Crystal  Space group  Method  Remark  Result
La₆Sn₂C  Fm-3m  r²SCAN  metallic, and in good metals electrons carry most of the heat  bulk over shear modulus 1.99; longitudinal sound speed 3.27 km/s; transverse sound speed 1.79 km/s; mean sound speed 2.00 km/s; Debye temperature 192 K; minimum lattice thermal conductivity 0.39 W/(m K)
V₆GeSi  Pm-3  r²SCAN  -  unscreened plasma energy of free electrons 3.43 eV; sunlight absorbed by an opaque piece 38 %; daylight through a 10 nm film 15 %; mean interband ε2 from 800 to 2500 nm 45
ScHfRhPd  F-43m  r²SCAN  -  permittivity at 633 nm (ε1) -4.9; permittivity at 633 nm (ε2) 7.7
Sc5RhPt4  P4/mmm  r²SCAN  -  resistivity times mean free path along worst axis 11.7 ×10⁻¹⁶ Ω m²
CsGdHgTe₃  Cmcm  r²SCAN+rVV10  -  electrons per atom (filled shells, Cs 5p) 6.0; band centre from the valence band top (filled shells, Cs 5p) -8.61 eV; electrons per atom (filled shells, Gd 5d) 1.9; electrons per atom (filled shells, Gd 4f) 7.1; band centre from the valence band top (filled shells, Gd 4f) -5.31 eV; electrons per atom (filled shells, Hg 5d) 9.9
Hf₄CO  I4₁md  r²SCAN  -  absorption of a small sphere in water (400 to 700 nm) 17 μm²/μm³; absorption of a small sphere in water (700 to 1350 nm) 7.1 μm²/μm³
NpOs₂  Fd-3m  r²SCAN  -  electrons per atom (filled shells, Np 6d) 2.6; band centre from the Fermi level (filled shells, Np 6d) -3.12 eV; electrons per atom (filled shells, Np 5f) 4.0; band centre from the Fermi level (filled shells, Np 5f) -0.99 eV; electrons per atom (filled shells, Os 5d) 6.8; band centre from the Fermi level (filled shells, Os 5d) -3.07 eV
FrVTeO6  Imma  r²SCAN  -  energy above hull 0.0 meV/atom; density 6.49 g/cm³; formation energy with spin-orbit coupling -1.828 eV/atom
YGa₂  P6/mmm  r²SCAN  -  nearest neighbours (Ga–Ga) 2.41 Å; nearest neighbours (Y–Ga) 3.18 Å
Li₃Bi₂NpSe₆  C2/m  HSE  -  computed least direct gap 2.28 eV
Eu₂Co(SO₄)₂(TeO₃)₂  P-1  r²SCAN+U  -  magnetisation 0.59 T; spin polarisation at Fermi level 100 %
BaVP  P4/nmm  r²SCAN+rVV10  -  interband ε2 (0.5 eV) 51; interband ε2 (0.75 eV) 18; interband ε2 (1 eV) 16; interband ε2 (1.25 eV) 13; interband ε2 (1.5 eV) 11; interband ε2 (2 eV) 11